| crystal | symmetry | system | functional | remark | Young's modulus (at small strain) [GPa] |
|---|---|---|---|---|---|
| GaN | P63mc | wurtzite structure, in compression along [10-10], other stresses relaxed | r2SCAN meta-GGA | - | 302 |
| tungsten | Im3̄m, No. 229 | under uniaxial compression along [111], all other stress components relaxed | r2SCAN meta-GGA | - | 408 |
| silicon nitride | P6₃/m, No. 176 | β-Si₃N₄ type, under purely uniaxial compressive stress along [0001] | r2SCAN meta-GGA | - | 534 |
| rhodium | Fm3̄m, No. 225 | stretched along [110], otherwise unconstrained | r2SCAN meta-GGA | - | 432 |
| gallium phosphide | F4̄3m, No. 216 | stretched along [111], otherwise unconstrained | r2SCAN meta-GGA | - | 173 |
| titanium | P6₃/mmc, No. 194 | stretched along [0001], otherwise unconstrained | r2SCAN meta-GGA | in r2SCAN the structure is unstable, or nearly so, even before it's strained | 157 |
| aluminum | Fm3̄m, No. 225 | stretched along [210], otherwise unconstrained | r2SCAN meta-GGA | - | 110 |
| carbon | P6₃/mmc, No. 194 | graphitic phase, under uniaxial tensile stress along [0001] | r2SCAN+rVV10 | - | 42 |
| lithium tantalate | R3c, No. 161 | LiNbO₃-type phase, compressed in the [101̄0] direction under uniaxial stress conditions | r2SCAN meta-GGA | - | 215 |
| platinum dialuminide | Fm3̄m, No. 225 | cubic fluorite phase, [110] tensile loading, zero lateral and shear stresses | r2SCAN meta-GGA | - | 124 |
| aluminum nitride | P6₃mc, No. 186 | wurtzite, uniaxial tension along [21̄1̄0], all other stress components relaxed | r2SCAN meta-GGA | - | 351 |
| cobalt | P6₃/mmc, No. 194 | under uniaxial compression along [101̄0], all other stress components relaxed | DFT (PBEsol) | - | 318 |
| AuAl2 | Fm-3m | fluorite-type structure, in tension along [100], other stresses relaxed | r2SCAN meta-GGA | - | 79 |
| indium | I4/mmm, No. 139 | body-centred tetragonal structure, in tension along [001], other stresses relaxed | r2SCAN meta-GGA | in r2SCAN the structure is unstable, or nearly so, even before it's strained | 10.8 |
| ruthenium aluminide | Pm3̄m, No. 221 | stretched along [100], otherwise unconstrained | r2SCAN meta-GGA | - | 243 |
| TaN | P-6m2 | WC-type structure, in compression along [0001], other stresses relaxed | r2SCAN meta-GGA | - | 812 |
| titanium disilicide | Fddd, No. 70 | C54 structure, axes b < a < c, in compression along [001], other stresses relaxed | r2SCAN meta-GGA | - | 421 |
| titanium nitride | Fm3̄m, No. 225 | stretched along [111], otherwise unconstrained | r2SCAN meta-GGA | - | 458 |
| nickel monosilicide | Pnma, No. 62 | MnP-type, b < a < c, uniaxial tension along [010], all other stress components relaxed | r2SCAN meta-GGA | - | 95 |
| iridium | Fm3̄m, No. 225 | under uniaxial compression along [111], all other stress components relaxed | r2SCAN meta-GGA | - | 670 |
| ruthenium | P6₃/mmc, No. 194 | stretched along [101̄0], otherwise unconstrained | r2SCAN meta-GGA | - | 511 |